1. Ge<sub>2</sub>Si [Pmn2<sub>1</sub>, #31], -1.5% axial strain in the [001] direction: DFT-LDA longest distance from Ge to its first shell of neighbours 2.430 Å, mean transverse strain 0.436 %
2. Sn2GeSi3N8 [Pm], +1.5% biaxial strain in the (001) plane: DFT (PBEsol) longest distance from Ge to its first shell of neighbours 1.831 Å
3. GeSiW [Cm, #8], +2.4% axial strain in the [100] direction: DFT (PBEsol) longest distance from Ge to its first shell of neighbours 2.784 Å, mean transverse strain -0.387 %
4. GeN<sub>8</sub>Si<sub>5</sub> [Pm, #6], -3% equibiaxial strain in (001): r2SCAN meta-GGA longest distance from Ge to its first shell of neighbours 1.812 Å, strain normal to the (001) plane 2.136 %